## the gas-phase reaction YCp3(SMe2) → YCp3 + Me2S
a collision-limit estimate on CCSD(T)//PBE0-D3(BJ) results
remark: not checked against measurements
log10(k∞,max/s⁻¹) at 200 °C: 10.8
log10(k∞,max/s⁻¹) at 300 °C: 12.1
log10(k∞,max/s⁻¹) at 400 °C: 12.9

## O vacancy near the interface of Hf0.5Zr0.5O2/SiO2 on Si(001), 2.6 Å into the amorphous SiO2 from interface 3, the second interface of SiO2 with Hf0.5Zr0.5O2, at a site bonded to 1 Hf + 1 Si
r²SCAN results
remark: one site in one model; the same calculation in HSE06 missed its lab check
effective correlation energy U (negative for negative-U behavior), charge state +1: 0.17 eV

## w-AlN:Er with Er at 8.33% of cation sites, fully relaxed, single Al44Er4N48 SQS
r²SCAN results
remark: the same calculation in r2SCAN+rVV10 missed its lab check
optical dielectric constant normal to the c-axis: 4.43
electronic contribution-only relative permittivity ε∞,33, 3 ∥ c: 4.61

## tetragonal (P42/nmc) phase of ZrO2 doped with Gd on 6.25% of cation sites, with 1.56% of the O sites vacant for charge compensation, +3% biaxial strain relative to the polar phase's (111) plane, lowest-energy orientation for this phase, one Zr30Gd2O63 SQS cell
r²SCAN+rVV10 results
remark: the tetragonal cell is distorted, and is tetragonal only on average
effective coordination number of Gd: 7.6
mean bond length at Gd sites: 2.361 Å
effective coordination number of Zr: 6.3
mean bond length at Zr sites: 2.144 Å
effective coordination number of O: 3.2
mean bond length at O sites: 2.154 Å

## aluminum (Fm-3m, No. 225), under [100] uniaxial compressive stress
r²SCAN results
dilatation ΔV/V0 at an applied compressive strain of 0.8%: -0.3 %
dilatation ΔV/V0 at an applied compressive strain of 2%: -0.7 %
dilatation ΔV/V0 at an applied compressive strain of 4%: -1.2 %
dilatation ΔV/V0 at an applied compressive strain of 6%: -1.6 %
dilatation ΔV/V0 at an applied compressive strain of 8%: -1.8 %
dilatation ΔV/V0 at an applied compressive strain of 10%: -2.0 %

## amorphous HfO2 with 6.7 OH/nm², reaction Hf(NMe2)4 → HfC8H24N4(H)* (in which the surface's O-H bond parts, with what it took from the surface in brackets; Hf(NMe2)4 = tetrakis(dimethylamido)hafnium) at a full inhibitor layer of 1,3-dimethylimidazol-2-ylidene (bound by IMe + H* → C5H9N2*; 0.8 per nm²), 1.19 nm² surface unit cell, gas-phase pressure of 10 Pa
transition-state theory on r²SCAN+rVV10 results
remark: not checked against measurements; crowded by its periodic images; one patch of a glass that a learned potential made; other bonds change too; the product can fall back, so it assumes a further step that takes 1 s; with estimated vibrations
log10(net TOF / s⁻¹) at 150 °C, without competing reactions: 3.4
log10(net TOF / s⁻¹) at 250 °C, without competing reactions: 1.1
log10(net TOF / s⁻¹) at 350 °C, without competing reactions: -2.4

## molybdenum phosphide (P-6m2, No. 187), free-standing [2-1-10] nanowire (d = 1.58 nm), 44 atoms/cell, cell formula Mo22P22
RPBE on rescaled r²SCAN geometries results
remark: not checked against measurements
energy ΔE above the bulk crystalline phase (T = 0 K): 0.487 eV per atom
excess energy per unit nominal surface area at 0 K: 2.11 J m⁻²

## amorphous oxide of In and Zn in the atomic ratio 1:3, O atom (bonded to 1 In and 4 Zn; 3.07 Å from the defect) at an O vacancy (charge +2; the missing O was bonded to 3 In and 1 Zn; nearest metals Zn at 1.7 Å, In at 2.6 Å, In at 2.7 Å, In at 2.8 Å and Zn at 3.2 Å)
r²SCAN results
remark: such values missed their lab check; a learned potential made the glass; includes a lasting rearrangement of the glass
¹⁷O quadrupolar coupling constant C_Q: 1.52 MHz
electric field gradient asymmetry parameter: 0.60

## O-site vacancy in 1:5 Ga:Zn amorphous oxide (cation atomic ratio), sample #7, 150 atoms
HISS results
remark: a learned potential made the glass; not checked against measurements; corrected for the glass's own relaxation
activation energy for long-range migration out of the deepest trap site, charge +2: 1.70 eV

## bare Mo(110), reaction Mo(C6H6)2 → C12H11Mo* + H* (by C-H scission) at a full inhibitor layer of acetic acid (bound by AcOH → C2H3O* + O* + ½ H2; 3.9 per nm²), 1.54 nm² cell
r²SCAN+rVV10 results
r‡(C–H) for the reacting atoms: 1.53 Å
r‡(H–Mo) for the reacting atoms: 1.84 Å
r‡(C–Mo) for the reacting atoms: 2.41 Å

## W(110) (clean surface), tetraisopropoxohafnium adsorbed on a full inhibitor layer of aniline (bound by aniline → C6H6N* + ½ H2; 2.0 per nm²), supercell area of 1.48 nm²
r²SCAN+rVV10 results
remark: not checked against measurements
molecular adsorption energy (negative if bound): -2.08 eV

## the gas-phase reaction Zr(nPr)(OMe)3 → ZrH(OMe)3 + propene
CCSD(T)//PBE0-D3(BJ) results
remark: not checked against measurements
ΔH(298 K) of reaction: 105.5 kJ/mol

## diamond cubic Si (Fd-3m), interstitial Zn, in the lowest form on its migration path
r²SCAN results
remark: this method missed its lab check
principal value of the isotropic elastic dipole tensor, P, for q = +2 and EF = E_VBM (positive = expansive): 6.4 eV

## F adsorbed on free-standing monolayer 1T-SnSe2
r²SCAN+rVV10 results
remark: the same atoms are lower as another defect; not checked against measurements
binding energy of the free neutral atom to the sheet (positive if bound): 2.08 eV

## gaseous CuCl(CO), name: carbonylchlorocopper
CCSD(T)//ωB97X-D3(BJ) results
remark: not checked against measurements
VIE: 10.19 eV
adiabatic IP: 10.24 eV
VEA: 0.31 eV
EA_adiab: 0.56 eV
anion VDE: 0.95 eV

## Lu-doped layered hexagonal Ga0.75Sc0.25N (8.33% of cation sites, layers held flat), fully relaxed, single Ga32Sc12Lu4N48 SQS
r²SCAN+rVV10 results
effective coordination number of N: 4.1
mean bond length at N sites: 2.040 Å